Calculated properties

Compound & Symmetry & Theory & K$_0$ [GPa] & measured \\
\hline
Al$_{17}$N$_3$O$_{21}$ & P1, no. 1 & r2SCAN & 223 & - \\
NiPt2Zn & Cmmm & r2SCAN & 213 & - \\
GaN$_2$Sc & Pna2$_1$, no. 33 & r2SCAN & 164 & - \\
K$_3$SiTe$_3$ & C2/m, no. 12 & r²SCAN+rVV10 & 18 & - \\
La$_2$O$_5$Sn & Pnma, no. 62 & r2SCAN & 143 & - \\
dolomite-type SrSn(BO3)2 & R-3 & r2SCAN & 118 & - \\
MoPZr & P-62m, no. 189 & r2SCAN & 206 & - \\
Co$_{16}$Ge$_8$ReTi$_7$ & Fm-3m, no. 225 & r2SCAN & 204 & - \\
Pb2ZrTiO6 & P4mm & r2SCAN & 108 & PbZr0.5Ti0.5O3 (alloy): bulk modulus 76 GPa (ceramic, sample possibly porous) \\
Ti5AlPb2 & I4/mcm & r2SCAN & 105 & - \\
AlHfPt & P-62m, no. 189 & r2SCAN & 175 & - \\
N$_2$O$_{11}$Sr$_2$Ti$_6$ & Cm, no. 8 & r2SCAN & 145 & - \\